Ta((CH3)3CN)(N(CH3)2)3 adsorbed on N-terminated ε-TaN(10-11) was studied in rev-vdW-DF2 (remark: some starts fell apart, so it may be short-lived), where its shortest adsorbate-surface Ta-Ta bond length equals 3.22 angstrom, its d_min(N–Ta), adsorbate N to surface Ta equals 2.15 angstrom, its longest C-C bond length in the adsorbate equals 1.55 angstrom, its max. Ta-N bond length (adsorbate) equals 2.36 angstrom and its max. C-N bond length (adsorbate) equals 1.49 angstrom.
Ta(CH3)Cl2 adsorbed on Al-terminated Al3Ta(110) was studied in rev-vdW-DF2, where its shortest adsorbate-surface Ta-Ta bond length equals 2.62 angstrom, its d_min(Ta–Al), adsorbate Ta to surface Al equals 2.72 angstrom, its d_min(C–Al), adsorbate C to surface Al equals 2.21 angstrom, its d_min(Cl–Al), adsorbate Cl to surface Al equals 2.43 angstrom, its Ta–C bond length in the adsorbate equals 2.31 angstrom and its max. C-H bond length (adsorbate) equals 1.12 angstrom.